DFT results

At the r2SCAN on HSE06 geometries level, interstitial Fe in alpha-quartz SiO2 (space group P3221) (charge +2, spin 2, about C1 symmetry) shows a sum of Fe atomic spin populations of 3.69 electrons, a sum of O atomic spin populations of 0.30 electrons and a sum of Si atomic spin populations of 0.01 electrons.
According to r2SCAN on HSE06 geometries, In on Si's site next to interstitial Fe in diamond cubic Si (space group Fd-3m) (charge +1, spin 2, about Cs symmetry) has a sum of Fe atomic spin populations of 2.70 electrons, a sum of In atomic spin populations of 0.09 electrons and a sum of Si atomic spin populations of 1.22 electrons.
According to PBEsol on HSE06 geometries, the Fe(Hf) defect in monoclinic HfO2 (space group P21/c) (charge state +2, total spin 3, approximate point group C1) (remark: a lower, rearranged state exists; not a gapped ground state in this method) has a sum of Fe atomic spin populations of 3.21 electrons, a sum of Hf atomic spin populations of -0.01 electrons and a sum of O atomic spin populations of 2.80 electrons.
According to DD-PBE0 on HSE06 geometries, the Fe(Ti) defect in anatase TiO2 (+2 charge state, spin-2, near-Cs symmetry) (remark: a lower, rearranged state exists) has a sum of Fe atomic spin populations of 2.51 electrons, a sum of O atomic spin populations of 1.50 electrons and a sum of Ti atomic spin populations of -0.01 electrons.
According to r2SCAN on HSE06 geometries, the Fe(Ga)–H(i) center in α-GaN (spin-5/2 defect with charge +1 in a roughly C_3v configuration) has a sum of Fe atomic spin populations of 3.83 electrons, a sum of Ga atomic spin populations of 0.11 electrons, a sum of H atomic spin populations of 0.04 electrons and a sum of N atomic spin populations of 1.01 electrons.
According to r2SCAN on HSE06 geometries, Fe on Si's site in β-Si3N4 (space group P63/m) (charge +1, spin 5/2, about Cs symmetry) (remark: a state with opposed spins is lower; not HSE06's ground state) has a sum of Fe atomic spin populations of 3.54 electrons, a sum of N atomic spin populations of 1.33 electrons and a sum of Si atomic spin populations of 0.12 electrons.